DFT results

compound, symmetry, theory, heat of formation [eV per atom]
LiAg₂Bi, "Fm3̄m, cubic", SevenNet-l3i5 (machine-learned potential), -0.16